Computed values

Task: estimate the rev-vdW-DF2 result for benzene adsorbed on bare RuO2(110) (coverage 0.85 per nm², intact).
Answer: shortest bond from adsorbate C to surface O 1.45 Å

Task: estimate the dielectric-dependent range-separated hybrid r2SCAN result for Cu_Sn in free-standing monolayer 1T-SnS2 (remark: the defect holds the carrier little better than the perfect sheet does; the same atoms are lower as another defect; a charge is only barely stable; such values missed their lab check).
Answer: transition level above valence band (+2/+1) 0.66 eV, transition level below conduction band (+2/+1) 2.93 eV and transition level relative to the vacuum level (+2/+1) -7.37 eV

Task: estimate the LAK on r2SCAN geometries result for an O atom (neighbours Zn at 1.90 Å (which has 5 O), Zn at 2.00 Å (4 O), In at 2.13 Å (5 O); 2.42 Å from the defect) at an O vacancy holding one H (charge -1; as H on metal; the missing O was bonded to 2 Ga and 1 Zn; nearest metals Zn at 1.4 Å, Ga at 1.4 Å, Ga at 2.0 Å, Zn at 3.4 Å and Zn at 3.7 Å) in InGaZnO4 quenched into the amorphous state at 3 K ps⁻¹ (remark: such values missed their lab check; a learned potential made the glass; it may ionize in a larger cell; metals trap two of the electrons, and in HSE06 such forms are almost never as stable as charge +1).
Answer: quadrupole coupling C_Q of ¹⁷O -2.40 MHz and field-gradient asymmetry η 0.07

Task: estimate the optB88-vdW//rev-vdW-DF2 result for the reaction Ir(Me-amd)(CO)2* → Ir(CH3NC(CH3)NCH2)(CO)2* + H* on Al/Ir-terminated IrAl(110) (Me-amd: N,N'-dimethylacetamidinate) (remark: the same calculation in rev-vdW-DF2 missed its lab check).
Answer: activation barrier from the adsorbed reactant 0.80 eV and energy of the transition state relative to the gas-phase reactant -2.25 eV

Q: What does rev-vdW-DF2//r2SCAN+rVV10 give for the etch step (*Si)2SiBr2 + Br(g) → (*Si)SiBr3 + *Si• (Br• breaking the Si-Si back bond; once the site has reacted with 1 HBr) on mono-H-terminated Si(111), one H per top-layer Si (1.15 nm² cell) (remark: not checked against measurements; the path was followed in a higher electronic state; without the halogen atom's spin-orbit coupling)?
A: The reaction energy (from the separated reactants to the product) is -1.12 eV.

Q: What does ωB97X-D3(BJ) give for gaseous SiPhF2⁺ (singlet, cation of: difluoro(phenyl)silicon)?
A: The Hirshfeld charge on the Si atom is 0.86 e, the Hirshfeld charge on the phenyl ligand is 0.34 e and the Hirshfeld charge on each F atom is -0.10 e.

Task: estimate the optB86b-vdW on r2SCAN geometries result for Ni diffusion via vacancies in Mo2N (I41/amd) (on Mo's site, paired with a vacancy of Mo) (remark: not checked against measurements; the host's order may not be its lowest; the perfect host can distort, which makes this less sure; a lower path may be missing; activation energies built on it missed their lab check).
Answer: migration barrier (along [100]) 2.49 eV, upper bound on the migration barrier (in all three dimensions) 2.49 eV and top of the highest hop in which the guest moves (above the lowest guest-vacancy pair) 0.59 eV

Task: estimate the r²SCAN result for an In atom (bonded to 5 O; 3.58 Å from the defect) at an O vacancy holding one H (charge +1; as H on metal; the missing O was bonded to 3 In; nearest metals In at 2.0 Å, In at 2.2 Å, In at 2.5 Å, In at 3.2 Å and In at 3.7 Å) in amorphous In2O3 (remark: not checked against measurements; a learned potential made the glass; without the cell's charged background, about 0.2 eV higher per unit of positive charge; with the core hole its sign may differ).
Answer: initial-state In 1s binding-energy shift (relative to its element's mean in the defect-free film) -0.05 eV and initial-state In 1s binding-energy shift (relative to the same atom without the defect) -0.13 eV

Task: estimate the r2SCAN+rVV10//rev-vdW-DF2 result for the H2O* + Cl* -> HCl* + OH* step on the Si-terminated tetragonal WSi2(112) slab (remark: not checked against measurements).
Answer: reaction energy (each species adsorbed separately) 0.42 eV

Q: What does transition-state theory on HSE06-D3(BJ)//r2SCAN+rVV10 give for the reaction [C4H9N]H* + Hf(NMe2)4 → [C4H9N]Hf(NMe2)3* + HNMe2 (Hf(NMe2)4 = tetrakis(dimethylamido)hafnium) at a full inhibitor layer of butylamine (bound by BuNH2 + OH* → C4H10N* + H2O; 4.2 per nm²) on a-HfO2 (6.7 OH/nm²) (1.19 nm² cell, gas at 10 Pa) (remark: not checked against measurements; one patch of a glass that a learned potential made; with estimated vibrations)?
A: The log10 of the rate constant of the reaction from the adsorbed state in s⁻¹ (250 °C) is -17.8.

Q: What does r2SCAN+rVV10 give for the reaction Al-O + HF → Al-F + H-O of one molecule with one Al-O bond in a-Al2O3 (at one 1.85 Å bond picked for a low transition state, with the attacked Al bonded to 5 O, and the leaving O to 3 Al at angles of 92° and 145° to the bond, with the molecule beside it, before it reacts) (remark: a learned potential made the glass)?
A: The distance from the attacked Al to the leaving O is 1.97 Å, the distance from the attacked Al to the molecule's F is 2.88 Å, the distance from the molecule's F to the transferred H is 1.05 Å and the distance from the leaving O to the transferred H is 1.36 Å.

Q: What does CCSD(T)//PBE0-D3(BJ) give for the gas-phase reaction Al(CH3)2F → Al(CH2)F + CH4 (remark: not checked against measurements)?
A: The reaction enthalpy at 298 K is 285.2 kJ/mol.

Task: estimate the HSE06 on r2SCAN geometries result for an O atom (bonded to 3 In; 3.07 Å from the defect) (the higher in coupling of 2 such) at interstitial H (charge -1; as H on metal; nearest metals In at 1.9 Å, In at 2.0 Å, Ga at 3.0 Å, In at 3.1 Å and In at 3.4 Å) in amorphous ternary oxide containing indium and gallium in a mole ratio of 3 to 1 (remark: such values missed their lab check; a learned potential made the glass; usually not the lowest form at this charge; includes a lasting rearrangement of the glass).
Answer: quadrupole coupling C_Q of ¹⁷O 5.72 MHz

Q: What does r2SCAN-D4//PBE0-D3(BJ) give for the gas-phase reaction RuCp(SiH3)(CO)2 → RuCp(CO)2 + SiH3 (remark: not checked against measurements)?
A: The bond dissociation enthalpy at 298 K is 290.4 kJ/mol.

Q: What does RPBE give for a Si dangling bond (back-bonded to two Ge and one O) near the HfO2/SiO2/Si0.75Ge0.25(001) interface with Si0.75Ge0.25 strained to Si (0.4 Å into the Si0.75Ge0.25 from interface 4, the lower (001) face of Si0.75Ge0.25 against SiO2, total charge 0, reaction: among the atoms of Si• + H2S, a step that breaks Hf-S and forms Si-S and Hf-H) (remark: one path at one site in one model; not checked against measurements)?
A: The reaction energy (final less initial state) is 0.33 eV.

Q: What does r2SCAN+rVV10//rev-vdW-DF2 give for cleavage of hydrogen from surface-bound AlH3F, with AlH2F and H both staying adsorbed, on RuAl(100) terminated by aluminum (remark: the same calculation in rev-vdW-DF2 missed its lab check)?
A: The activation barrier from the adsorbed reactant is 1.16 eV.

Task: estimate the r²SCAN result for interstitially incorporated Al in amorphous MoN (relaxed from the largest voids, mean over sites) (remark: not checked against measurements; a learned potential made the glass).
Answer: solution energy (against bulk Al) -1.18 eV

Q: What does HSE06 at r2SCAN's lattice give for interstitial N in 4H-SiC (P63mc) (4H polytype, charge 0, Cs symmetry, local vibrational mode: the 3rd highest of 4)?
A: The harmonic wavenumber is 1049 cm-1.

Task: estimate the GGA-PBEsol result for the (100) facet of Fe (Im-3m) (15.3 Å slab, relaxed in the 1×1 cell, cut between atomic planes 1.39 Å apart, for the outermost Fe atom).
Answer: outward displacement from the bulk site 0.00 Å, lateral displacement from the bulk site 0.00 Å, Bader charge 0.07 e, shortest Fe-Fe distance 2.402 Å and atomic magnetic moment 2.86 μB

Q: What does HSE give for Zn on Mo's site in 2H-MoS2 (P63/mmc)?
A: The transition level above valence band (0/-1) is 0.22 eV, the transition level below conduction band (0/-1) is 1.22 eV, the transition level above valence band (-1/-2) is 1.05 eV and the transition level below conduction band (-1/-2) is 0.40 eV.

Q: What does ωB97M-V//ωB97X-D3(BJ) give for the gas-phase dissociation NbCl5(PH3)⁺ (in loosely held pieces) → NbCl4(PH3) + Cl⁺ (remark: not checked against measurements; DFT may falsely share the charge between the ion's pieces)?
A: The dissociation energy at 0 K is 6.45 eV.

Q: What does PBEsol ΔSCF on r2SCAN+rVV10 geometries give for a Si atom (in C2H6ClSi; bonded to 2 C and Cl, and to O of the surface) of reacted SiMe2Cl2 (split into C2H6ClSi (on O and Ru) and Cl (on Ru)) on Ru(0001), with a quarter layer of O in hcp hollows (2×2) (coverage 0.99 per nm²) (remark: its lab check passed, but had no case like this; other products may be lower)?
A: The core-level Si 2p3/2 binding energy (from the Fermi level, calibrated to one measured line) is 101.24 eV.

Q: What does GGA-PBEsol give for LaOs2Si2 (I4/mmm) (remark: not checked against measurements)?
A: The Fermi surface area summed over both spins is 21.7 Å⁻², the mean Fermi velocity is 5.55 ×10⁵ m/s and the density of states at the Fermi level is 0.484 states/(eV atom).

Q: What does r2SCAN with HSE06 band edges give for S_O in HfO4Zr (Cmmm) (on the 4j site with 2 Hf + 1 Zr neighbours at a mean 2.10 Å, with the pure elements as reservoirs) (remark: not checked against measurements)?
A: The formation energy with Fermi level in mid gap is 4.71 eV and the most stable charge with Fermi level in mid gap is 0.00 e.